| Formula | Space group | Theory | Incompressibility [GPa] |
|---|---|---|---|
| Ta4NbVN6 | P-6 | MACE-MPA-0 (machine-learned potential) | 244 |